formula  space group  system  functional  net spin moment [Bohr magnetons per atom]
MgV2O4  I41/amd  -  r²SCAN  0.0
FeOsCaO6  P-31m, trigonal  in the BaOsFeO6 lattice  mBEEF  0.4
SmHO2  P21/m  -  HISS  1.2
TaTi2Se6  C2/m  on the lattice of TaSn2Se6  r2SCAN+D3(BJ)  0.1